Computed values

- 2H-MoS2, V_S–Ta_Mo, 2H polytype, at the measured lattice, charge -1, atom: Ta with 5 S at 2.41 to 2.43 Å and 2 Mo at 3.08 Å, part of the defect: r2SCAN ΔSCF (remark: such values missed their lab check, which had only other elements; the frozen core may make Ta's shifts 10 to 20% too large) Ta 4f binding energy minus that of tantalum substituting for molybdenum in charge state -1 0.06 eV, initial-state component of the Ta 4f XPS chemical shift, referenced to tantalum substituting for molybdenum in the -1 charge state 0.12 eV, final-state contribution to the Ta 4f core-level shift relative to Ta on the Mo site in charge state -1 -0.06 eV
- ordered Hf0.5Zr0.5O2 (Pc, monoclinic), Ta_Hf–La_Zr, polar orthorhombic phase, Hf and Zr in alternate (001) planes, charge 0, atom: Ta with 7 O at 1.93 to 2.30 Å, part of the defect: HSE06 ΔSCF on r2SCAN geometries (remark: such values missed their lab check, which had only other elements; the frozen core may make Ta's shifts 10 to 20% too large) Ta 4f binding energy minus that of tantalum substituting for hafnium in charge state +1 -0.29 eV